First-principles data

When Cs2I3O8(IO3) [P63] is calculated with r²SCAN, the bandgap pressure coefficient αP is 12.4 meV/GPa, the theoretical ∂Eg/∂(ln V) is -0.37 eV, the theoretical logarithmic volume derivative of the minimum direct bandgap is -0.63 eV and the hydrostatic bulk modulus is 29.7 GPa.
We ran r2SCAN+rVV10 on Li3(NH3)12AsSe4 [I-43m] and found that its bandgap pressure coefficient αP is 114 meV/GPa, its theoretical ∂Eg/∂(ln V) is -1.75 eV, its theoretical logarithmic volume derivative of the minimum direct bandgap is -1.71 eV and its hydrostatic bulk modulus is 15.3 GPa.
We ran r2SCAN+rVV10 on Ba5In4Te4S7 [Imm2] and found that its bandgap pressure coefficient αP is 27.8 meV/GPa, its theoretical ∂Eg/∂(ln V) is -1.00 eV, its theoretical logarithmic volume derivative of the minimum direct bandgap is -1.00 eV and its hydrostatic bulk modulus is 36.1 GPa.
We ran r²SCAN on SrCaSn2O6 [Pmc21] and found that its bandgap pressure coefficient αP is 61.5 meV/GPa, its theoretical ∂Eg/∂(ln V) is -10.0 eV, its theoretical logarithmic volume derivative of the minimum direct bandgap is -10.4 eV and its hydrostatic bulk modulus is 163 GPa.
When BaSr3Sb2O [I4mm] is calculated with r2SCAN+rVV10, the bandgap pressure coefficient αP is -49.6 meV/GPa, the theoretical ∂Eg/∂(ln V) is 2.06 eV, the theoretical logarithmic volume derivative of the minimum direct bandgap is 2.06 eV and the hydrostatic bulk modulus is 41.5 GPa.
We ran r2SCAN+U on SrLa2Cr2O7 [I4/mmm] and found that its bandgap pressure coefficient αP is -32.3 meV/GPa, its theoretical ∂Eg/∂(ln V) is 5.43 eV, its theoretical logarithmic volume derivative of the minimum direct bandgap is 5.32 eV, its logarithmic volume derivative of the magnetic moment is 0.25 and its hydrostatic bulk modulus is 168 GPa.
We ran r2SCAN+rVV10 on C20H16Cu2N4O21V8 [P-1] and found that its bandgap pressure coefficient αP is 3.8 meV/GPa, its theoretical ∂Eg/∂(ln V) is -0.07 eV, its theoretical logarithmic volume derivative of the minimum direct bandgap is -0.16 eV, its logarithmic volume derivative of the magnetic moment is 0.02 and its hydrostatic bulk modulus is 18.9 GPa.
When C10H13NaO9 [P-1] is calculated with r2SCAN+rVV10, the bandgap pressure coefficient αP is 15.4 meV/GPa, the theoretical ∂Eg/∂(ln V) is -0.22 eV, the theoretical logarithmic volume derivative of the minimum direct bandgap is -0.23 eV and the hydrostatic bulk modulus is 14.3 GPa.
We ran r2SCAN+rVV10 on KSmS2 [R-3m] (remark: 4f levels left out) and found that its bandgap pressure coefficient αP is -44.4 meV/GPa, its theoretical ∂Eg/∂(ln V) is 2.08 eV, its theoretical logarithmic volume derivative of the minimum direct bandgap is 2.19 eV and its hydrostatic bulk modulus is 46.8 GPa.
When Ag2CuAsO4 [P1] is calculated with r²SCAN, the bandgap pressure coefficient αP is -4.0 meV/GPa, the theoretical ∂Eg/∂(ln V) is 0.28 eV, the theoretical logarithmic volume derivative of the minimum direct bandgap is 0.89 eV and the hydrostatic bulk modulus is 71.6 GPa.
Experimentally, CdS (wurtzite, P63mc) has a pressure slope of the gap of 45 meV/GPa (direct gap) and a bulk modulus of 62 GPa (298 K). We ran r2SCAN+rVV10 on CdS [P63mc] and found that its bandgap pressure coefficient αP is 36.7 meV/GPa, its theoretical ∂Eg/∂(ln V) is -2.31 eV, its theoretical logarithmic volume derivative of the minimum direct bandgap is -2.31 eV and its hydrostatic bulk modulus is 63.1 GPa.
We ran r2SCAN+U on TiNb3O6 [R-3] and found that its bandgap pressure coefficient αP is 1.2 meV/GPa, its theoretical ∂Eg/∂(ln V) is -0.19 eV, its theoretical logarithmic volume derivative of the minimum direct bandgap is -0.81 eV and its hydrostatic bulk modulus is 164 GPa.
When LaYSe3 [Pnma] is calculated with r2SCAN+rVV10, the bandgap pressure coefficient αP is -31.1 meV/GPa, the theoretical ∂Eg/∂(ln V) is 2.19 eV, the theoretical logarithmic volume derivative of the minimum direct bandgap is 2.31 eV and the hydrostatic bulk modulus is 70.3 GPa.
When Tl3HfF7 [R3m] is calculated with r²SCAN, the bandgap pressure coefficient αP is -60.6 meV/GPa, the theoretical ∂Eg/∂(ln V) is 1.94 eV, the theoretical logarithmic volume derivative of the minimum direct bandgap is 0.96 eV and the hydrostatic bulk modulus is 32.0 GPa.
We ran r2SCAN+U on Ca3Fe6Sn2O16 [Pm] and found that its bandgap pressure coefficient αP is -10.4 meV/GPa, its theoretical ∂Eg/∂(ln V) is 1.61 eV, its theoretical logarithmic volume derivative of the minimum direct bandgap is 1.61 eV, its logarithmic volume derivative of the magnetic moment is 0.05 and its hydrostatic bulk modulus is 154 GPa.
When AgGaGeS4 [P1] is calculated with r²SCAN, the bandgap pressure coefficient αP is 37.2 meV/GPa, the theoretical ∂Eg/∂(ln V) is -1.25 eV, the theoretical logarithmic volume derivative of the minimum direct bandgap is -1.43 eV and the hydrostatic bulk modulus is 33.6 GPa.
When TaAsO4 [P-1] is calculated with r²SCAN, the bandgap pressure coefficient αP is -3.0 meV/GPa, the theoretical ∂Eg/∂(ln V) is 0.17 eV and the hydrostatic bulk modulus is 55.7 GPa.
When Ba3SrY2Sb2O12 [R3] is calculated with r²SCAN, the bandgap pressure coefficient αP is 75.2 meV/GPa, the theoretical ∂Eg/∂(ln V) is -10.7 eV and the hydrostatic bulk modulus is 143 GPa.
When CdZnSe2 [P3m1] is calculated with r2SCAN+rVV10, the bandgap pressure coefficient αP is 39.3 meV/GPa, the theoretical ∂Eg/∂(ln V) is -2.30 eV, the theoretical logarithmic volume derivative of the minimum direct bandgap is -2.30 eV and the hydrostatic bulk modulus is 58.4 GPa.
We ran r2SCAN+U on Fe3Cr2Si3O12 [Cc] and found that its bandgap pressure coefficient αP is -11.1 meV/GPa, its theoretical ∂Eg/∂(ln V) is 1.87 eV, its theoretical logarithmic volume derivative of the minimum direct bandgap is 1.82 eV, its logarithmic volume derivative of the magnetic moment is 0.02 and its hydrostatic bulk modulus is 169 GPa.
When ScNbPt2Sn2 [Pmn21] is calculated with r²SCAN, the bandgap pressure coefficient αP is 0.8 meV/GPa, the theoretical ∂Eg/∂(ln V) is -0.11 eV, the theoretical logarithmic volume derivative of the minimum direct bandgap is -0.72 eV and the hydrostatic bulk modulus is 144 GPa.
When CuFeSe2 [P-42m] is calculated with r²SCAN, the bandgap pressure coefficient αP is -59.6 meV/GPa, the theoretical ∂Eg/∂(ln V) is 2.37 eV, the theoretical logarithmic volume derivative of the minimum direct bandgap is 2.55 eV, the logarithmic volume derivative of the magnetic moment is 0.24 and the hydrostatic bulk modulus is 39.8 GPa.
When C20H22N4O6 [P-1] is calculated with r2SCAN+rVV10, the bandgap pressure coefficient αP is -153 meV/GPa, the theoretical ∂Eg/∂(ln V) is 1.95 eV, the theoretical logarithmic volume derivative of the minimum direct bandgap is 1.59 eV and the hydrostatic bulk modulus is 12.7 GPa.
We ran r2SCAN+rVV10 on K2CaYbBi2 [P-4m2] and found that its bandgap pressure coefficient αP is 74.1 meV/GPa, its theoretical ∂Eg/∂(ln V) is -1.41 eV, its theoretical logarithmic volume derivative of the minimum direct bandgap is -1.52 eV and its hydrostatic bulk modulus is 19.0 GPa.